Compound & Symmetry & Method & Result \\
\hline
GaSb24As7S48 & Cm & r²SCAN+rVV10 & mass per unit volume 4.31 g cm⁻³; energy above the convex hull of competing phases 23 meV/atom; atomisation energy per atom 3.27 eV per atom \\
NiPd3S4 & P4_2/m & r2SCAN & modulus of elasticity in shear 37 GPa; elastic modulus 101 GPa \\